- a-In<sub>2</sub>O<sub>3</sub>, O atom (bonded to 3 In; 2.76 Å from the defect) at interstitial H (charge -1; as H on metal; nearest metals In at 1.9 Å, In at 2.0 Å, In at 2.9 Å, In at 3.1 Å and In at 3.1 Å): r²SCAN (remark: not checked against measurements; a learned potential made the glass; usually not the lowest form at this charge; without the cell's charged background, about 0.2 eV higher per unit of positive charge; with the core hole its sign may differ) initial-state O 1s core-level binding energy shift relative to the O average in the defect-free film 0.04 eV, ΔE<sub>B</sub>(O 1s, initial state) with respect to the same site in the defect-free cell -0.04 eV